Simulation summary

HSE06 gives beta-TaNO(100) (14.7 Å slab) a surface energy of 1.4 J/m2. optB86b-vdW predicts that a substitutional gallium impurity at the aluminum site (Ga_Al) (12-fold site) in CoAl4 (space group I4/mmm) (substitution level 1/36) has a density of states within about 0.4 eV of the Fermi level of 0.440 states/eV per atom.